Simulation summary

crystal & functional & remark & result \\
\hline
CHC(CF$_{3}$)O(a) → CF$_{3}$CO(a) + CH(a) on the iridium (211) surface & RPBE//rev-vdW-DF2 & - & activation barrier from the adsorbed reactant 1.02 eV \\
surface reaction SiHCl$_{3}$_ads → SiCl$_{3}$_ads + H_ads on single-crystal Ru(0001) & r2SCAN+rVV10//rev-vdW-DF2 & the same calculation in rev-vdW-DF2 missed its lab check; it probably has a faster way to split; the saddle is mainly another motion than the bond's breaking & activation barrier from the adsorbed reactant 0.20 eV; energy of the transition state relative to the gas-phase reactant -0.62 eV \\
surface reaction CH$_{3}$C(CH$_{2}$)(CH$_{3}$)NH$_{2}$_ads → CH$_{3}$C(CH)(CH$_{3}$)NH$_{2}$_ads + H_ads on single-crystal Rh(111) & RPBE//rev-vdW-DF2 & - & activation barrier from the adsorbed reactant 0.47 eV \\
the reaction W(cyclo[CCHCHCHCHCH])* → W* + cyclo[CCHCHCHCHCH]* on Si-terminated tetragonal WSi2(112) & optB88-vdW//rev-vdW-DF2 & the same calculation in rev-vdW-DF2 missed its lab check; only an estimate, as no saddle converged & activation barrier from the adsorbed reactant 1.72 eV \\
surface reaction SiHCl$_{2}$_ads → SiCl$_{2}$_ads + H_ads on single-crystal Mo(110) & rev-vdW-DF2 & this method missed its lab check; further bonds break past the saddle & activation barrier from the adsorbed reactant 0.12 eV \\
the reaction Si2H6* → 2 SiH3* on Si-terminated C49-TiSi2(021) (axes a < c < b) & r2SCAN+rVV10//rev-vdW-DF2 & the same calculation in rev-vdW-DF2 missed its lab check; the path may rise further; only an estimate, as no saddle converged; further bonds break past the saddle & activation barrier from the adsorbed reactant 0.18 eV; energy of the transition state relative to the gas-phase reactant -0.16 eV \\
the reaction Al(CH3)2* → Al(CH3)* + CH3* on Al-terminated θ-CuAl2(001) & rev-vdW-DF2 & this method missed its lab check & activation barrier from the adsorbed reactant 0.08 eV \\
the reaction CHNH2* → NH2* + CH* on Mo/Si-terminated tetragonal MoSi2(110) & RPBE//rev-vdW-DF2 & - & activation barrier from the adsorbed reactant 0.50 eV \\